Compound  Case  Theory  Remark  C_Q (e²qQ/h) of ⁷¹Ga [MHz]
a-GaZnO (Ga:Zn = 1:5)  Ga atom (bonded to 4 O; 3.57 Å from the defect) at an O vacancy holding one H (charge -1; as H on metal; the missing O was bonded to 1 Ga and 2 Zn; nearest metals Zn at 1.8 Å, Zn at 2.1 Å, Zn at 2.7 Å, Zn at 2.7 Å and Ga at 2.9 Å)  HSE06 on r2SCAN geometries  such values missed their lab check; a learned potential made the glass; metals trap two of the electrons, and in HSE06 such forms are almost never as stable as charge +1  11.1